Simulation summary

| Formula | Space group | Theory | Electron mean free path λ (300 K) [nm] |
|---|---|---|---|
| PtCd | No. 123 | phonons alone in PBEsol, at 300 K | 32.5 |